Simulation summary

Q: What does GLLB-SC give for magnesium cyanamide (R-3m) (at 8 GPa) (remark: doubtful: the differences between the cells may be largely numerical noise or rounding)?
A: The directionally averaged hole effective mass (harmonic mean) is 1.198 m_0.

Task: estimate the PET-OMAD-S (machine-learned potential) result for InGa5Sb6 (R3) (+2% biaxial strain in the (0001) plane) (remark: without LO-TO splitting).
Answer: highest phonon wavenumber at q = 0 (without LO–TO splitting) 202 cm-1

Task: estimate the PET-MAD-S 1.6 (machine-learned potential) result for CsScTe2 (R-3m).
Answer: incompressibility 32 GPa

Task: estimate the r²SCAN result for TiNbVBi (I4/mmm) (-1% biaxial strain in the (100) plane).
Answer: lowest optical phonon frequency at Γ (imaginary shown as negative) 75.02 cm-1

Q: What does r²SCAN give for ZrAgInSn (Pmmm)?
A: The N(E) within ~0.2 eV of E_F is 0.345 states/eV per atom, the mean magnitude of the group velocity on the Fermi surface is 6.519 10⁵ m/s, the Drude ħω_p (rms average over x, y and z) is 5.155 eV and the bulk resistivity × MFP, directional mean is 15.66 10⁻¹⁶ Ω m².

Task: estimate the PBEsol result for ScLaSi2 (Amm2) (remark: without LO-TO splitting).
Answer: highest phonon wavenumber at q = 0 (without LO–TO splitting) 367 cm-1

Task: estimate the RPA@r2SCAN result for Ti2TaLi (P4/mmm) (remark: doubtful: it includes the strain energy of another functional's geometry).
Answer: E_f 0.27 eV/atom

Task: estimate the LDA result for TaMoInC (P-3m1).
Answer: V/N 14.6 Å^3/atom

Q: What does r²SCAN give for Hf2ZrGa3 (Cmmm)?
A: The N(E) within ~0.2 eV of E_F is 0.584 states/eV per atom.

Task: estimate the PBEsol result for Ba2CdF6 (P-3m1).
Answer: incompressibility 70 GPa

Task: estimate the r²SCAN result for barium thioaluminate (I422).
Answer: lowest optical phonon frequency at Γ (imaginary shown as negative) 46.17 cm-1

Q: What does PET-OMat-S (machine-learned potential) give for InTi2C (R3m) (on the lattice of MgTi2C) (remark: without LO-TO splitting)?
A: The highest phonon wavenumber at q = 0 (without LO–TO splitting) is 631 cm-1.